Computed values

Calculations on orthorhombic La₂N₃Rh in Immm with r²SCAN yield an unscreened Drude plasma energy of 3.75 eV, a minimum Drude plasma frequency over polarization directions of 1.18 eV, a lowest bulk plasmon energy of 12.38 eV, a solar absorptance αs (opaque) of 59 %, a fraction of daylight transmitted by a 10-nm-thick film of 50 % and a hyperbolic bandwidth of 1.32 eV.
With r²SCAN, we obtain for monoclinic AgAl₈Pd₂ in C2/m an unscreened Drude plasma energy of 5.25 eV, a minimum Drude plasma frequency over polarization directions of 5.02 eV, a lowest bulk plasmon energy of 16.85 eV, a LSPR quality factor −ε′/ε″ (λ = 633 nm) of 0.08, a solar absorptance αs (opaque) of 34 % and a fraction of daylight transmitted by a 10-nm-thick film of 12 %.
With r²SCAN, we obtain for orthorhombic HfNi₆Sc₅ in Immm an unscreened Drude plasma energy of 5.67 eV, a minimum Drude plasma frequency over polarization directions of 5.32 eV, a lowest bulk plasmon energy of 13.52 eV, a solar absorptance αs (opaque) of 42 %, a fraction of daylight transmitted by a 10-nm-thick film of 46 % and a hyperbolic bandwidth of 0.00 eV.
Calculations on orthorhombic Ir₂Ni₂W₃ in Cmmm with r²SCAN yield an unscreened Drude plasma energy of 5.24 eV, a minimum Drude plasma frequency over polarization directions of 3.10 eV, a lowest bulk plasmon energy of 15.05 eV, a LSPR quality factor −ε′/ε″ (λ = 633 nm) of 0.02, a solar absorptance αs (opaque) of 35 % and a fraction of daylight transmitted by a 10-nm-thick film of 13 %.
With r²SCAN, we obtain for rhombohedral Ag₆Ga₈Mg in R-3 an unscreened Drude plasma energy of 5.52 eV, a minimum Drude plasma frequency over polarization directions of 4.60 eV, a lowest bulk plasmon energy of 11.48 eV, a LSPR quality factor −ε′/ε″ (λ = 633 nm) of 0.72, a solar absorptance αs (opaque) of 23 % and a fraction of daylight transmitted by a 10-nm-thick film of 14 %.
With r²SCAN, we obtain for tetragonal GeLaPRu₂ in I4mm an unscreened Drude plasma energy of 3.94 eV, a minimum Drude plasma frequency over polarization directions of 3.15 eV, a lowest bulk plasmon energy of 15.85 eV, a solar absorptance αs (opaque) of 52 %, a fraction of daylight transmitted by a 10-nm-thick film of 27 % and a hyperbolic bandwidth of 0.00 eV.
With r²SCAN, we obtain for tetragonal GaNi₂Pt in P4/mmm an unscreened Drude plasma energy of 4.09 eV, a minimum Drude plasma frequency over polarization directions of 3.62 eV, a lowest bulk plasmon energy of 17.43 eV, a LSPR quality factor −ε′/ε″ (λ = 633 nm) of 0.32, a solar absorptance αs (opaque) of 35 % and a fraction of daylight transmitted by a 10-nm-thick film of 17 %.
Calculations on tetragonal IrPtZn₂ in P4/mmm with r²SCAN yield an unscreened Drude plasma energy of 6.18 eV, a minimum Drude plasma frequency over polarization directions of 5.78 eV, a lowest bulk plasmon energy of 19.57 eV, a LSPR quality factor −ε′/ε″ (λ = 633 nm) of 0.09, a solar absorptance αs (opaque) of 38 % and a fraction of daylight transmitted by a 10-nm-thick film of 24 %.
With r²SCAN, we obtain for Li4Pt in I4/m an unscreened Drude plasma energy of 4.92 eV, a minimum Drude plasma frequency over polarization directions of 4.63 eV, a lowest bulk plasmon energy of 7.47 eV, a LSPR quality factor −ε′/ε″ (λ = 633 nm) of 1.5, a solar absorptance αs (opaque) of 31 % and a fraction of daylight transmitted by a 10-nm-thick film of 48 %.
Calculations on orthorhombic ordered YIn₂.₅Ga₀.₅ in Pbam with r²SCAN yield an unscreened Drude plasma energy of 5.62 eV, a minimum Drude plasma frequency over polarization directions of 5.46 eV, a lowest bulk plasmon energy of 12.40 eV, a LSPR quality factor −ε′/ε″ (λ = 633 nm) of 0.56, a solar absorptance αs (opaque) of 28 % and a fraction of daylight transmitted by a 10-nm-thick film of 16 %.
With r²SCAN, we obtain for monoclinic NiPt₃Y₄ in Pm an unscreened Drude plasma energy of 3.67 eV, a minimum Drude plasma frequency over polarization directions of 2.91 eV, a lowest bulk plasmon energy of 12.84 eV, a LSPR quality factor −ε′/ε″ (λ = 633 nm) of 0.09, a solar absorptance αs (opaque) of 43 % and a fraction of daylight transmitted by a 10-nm-thick film of 29 %.
Calculations on rhombohedral Al₃Pd₄Sc in R-3m with r²SCAN yield an unscreened Drude plasma energy of 5.96 eV, a minimum Drude plasma frequency over polarization directions of 5.74 eV, a lowest bulk plasmon energy of 15.66 eV, a LSPR quality factor −ε′/ε″ (λ = 633 nm) of 0.22, a solar absorptance αs (opaque) of 37 % and a fraction of daylight transmitted by a 10-nm-thick film of 35 %.